{"compound": "rhombohedral yttrium oxyfluoride", "system": "As_O center", "method": "DD-RSH-CAM", "r_min(As–O), charge state q = +1 [angstrom]": 1.93, "distance of the As atom from the lattice site, charge +1 [angstrom]": 0.40, "r_min(As–Y), charge state q = 0 [angstrom]": 2.60, "distance of the As atom from the lattice site, charge 0 [angstrom]": 0.45, "r_min(As–Y), charge state q = -1 [angstrom]": 2.56, "distance of the As atom from the lattice site, charge -1 [angstrom]": 0.57}